Within PET-OMat-S (machine-learned potential), HfVN2 in P-6 is found to have an isotropic shear modulus μ (Hill approximation) of 125.1 GPa, a VRH-averaged elastic modulus E of 321.1 GPa, an elastic stiffness coefficient c11 of 397.3 GPa, an elastic stiffness coefficient c12 of 200.9 GPa, an elastic stiffness coefficient c13 of 121.4 GPa and an elastic stiffness coefficient c33 of 540.9 GPa. intermetallic CuCd in Pm-3m ((001) biaxial strain, ε∥ = +1.5%, ε⊥ = 0) was studied in PBEsol, where its mean density of states in a window of roughly ±0.2 eV centred on EF equals 0.262 states/eV per atom, its average vF equals 13.92 10⁵ m/s, its elastic strain energy equals 4.976 meV per atom and its average of the two in-plane principal stresses (tension taken as positive) equals 3.246 GPa. tetragonal WSi2 in I4/mmm (-2.4% biaxial strain in the (001) plane, other dimensions held) was studied in PBE, where its average nearest-neighbor distance equals 2.585 Å, its minimum first-shell distance around Si equals 2.585 Å and its maximum first-shell bond length around silicon equals 2.626 Å. Within PBE, A-type lanthanum oxide (under biaxial strain of +0.5% in the (0001) plane) is found to have an elastic strain energy of 0.501 meV per atom and an average of the two in-plane principal stresses (tension taken as positive) of 1.087 GPa.